{"formula": "hexagonal MgS", "sg": "P6₃mc", "xc": "r2SCAN", "mean Bader basin volume V_Bader of Mg [Å3]": 6.3, "mean Bader basin volume V_Bader of S [Å3]": 39.0}
{"formula": "ScAlCO", "sg": "R-3m", "xc": "r2SCAN", "mean Bader basin volume V_Bader of Sc [Å3]": 8.8, "mean Bader basin volume V_Bader of Al [Å3]": 4.2, "mean Bader basin volume V_Bader of C [Å3]": 19.4, "mean Bader basin volume V_Bader of O [Å3]": 14.0}
{"formula": "orthorhombic Sm₂BaS₄", "sg": "Pnma", "xc": "r2SCAN+rVV10", "mean Bader basin volume V_Bader of Ba [Å3]": 26.0, "mean Bader basin volume V_Bader of Sm [Å3]": 17.9, "mean Bader basin volume V_Bader of S [Å3]": 31.0}
{"formula": "orthorhombic PdCdMgO₄", "sg": "Imma", "xc": "r2SCAN", "mean Bader basin volume V_Bader of Mg [Å3]": 4.6, "mean Bader basin volume V_Bader of Cd [Å3]": 16.8, "mean Bader basin volume V_Bader of Pd [Å3]": 11.3, "mean Bader basin volume V_Bader of O [Å3]": 12.8}